ordered HfPtS1.5Se2.5 (Cm), 2D sheet, N = 2 layers by sX-LDA => computed direct band gap 0.912 eV
MgAgAs-type TiPtGe, Nb(Ti), substituted fraction x = 1/8 by LAK (remark: doubtful: it includes the strain energy of another functional's geometry) => substitution energy 1.63 eV
La2Rh3AuGa4 (P-4m2), neutral Au-on-La antisite, 30-atom cell by SG4 => N(E) within ~0.4 eV of EF 0.645 states/eV per atom
Ta7GeCo4 (Imma), far pair by DFT (PBEsol) (remark: doubtful: the average over energy may be far from the value at the Fermi level itself, and can even change the other way) => N(E) within ~0.4 eV of EF 0.903 states/eV per atom
Si (P21/m), (001) surface, 15.7 Å film, hydrogen-capped by HSE06 hybrid DFT => computed Eg 0.88 eV [observed: bulk Si (diamond structure, Fd-3m): band gap = 1.12 eV]
Ta6Ru5Rh(1 0 0) surface (C2/m), 18.7 Å thick film by r2SCAN meta-GGA => surface energy σ 3.00 J/m²
Ge2CSn3Si2 (Cm) by DFT (PBEsol) => alloy formation enthalpy from the Cm parent compounds Ge3Sn3Si2 and C3Sn3Si2 47.91 meV atom⁻¹
W2ReS4Se2 (Cm), 2D sheet, N = 2 layers by r2SCAN+D3(BJ) => cleaving energy 0.51 J/m²
ScCoCuSn (F-43m), Co(Cu)^{0}, supercell size: 32 atoms by r2SCAN meta-GGA => spin polarization near EF -47.60 %, total spin moment per cell 12.28 Bohr magnetons, largest local magnetic moment (spin contribution) 1.593 Bohr magnetons
In3Al3P2As4 (C222) by PET-OMAD-S (machine-learned potential) => GH 30.52 GPa, Hill-averaged Young's modulus 79.04 GPa, Poisson's ratio (Voigt–Reuss–Hill average) 0.295, Vickers hardness (empirical model) 4.608 GPa
B5N3P2 (#44), zinc-for-boron substitution (next to 4 N), 1 in every 35 substituted by r2SCAN meta-GGA => lattice parameter a 2.835 angstrom, b 14.38 angstrom, cell length c 4.003 angstrom, average nearest-neighbor distance at the 4-coordinate dopant site 1.949 angstrom, ΔV_atom/V_atom 1.676 %
ordered Ba0.5Sr0.5ZnO2 (Amm2) by rigid-ion Morse (force field) => θD^el 348.0 K
AlIn4As2Sb3 (Cm) by CAM-B3LYP => computed Eg 2.85 eV
TaW (P-1) by EAM (force field) => average volume per atom 16.8 Å3/atom
Y2FeC2 (C2/m), V(C)^{0} (next to 1 Fe), supercell size: 30 atoms by PBEsol+DMFT => max. long-lived d moment (PM state) 0.966 Bohr magnetons, largest instantaneous d-shell magnetic moment 2.002 Bohr magnetons
Ba4CaAg(1 1 0) surface (P4/mmm), 11.6 Å thick film by r2SCAN meta-GGA => surface energy σ 0.35 J/m²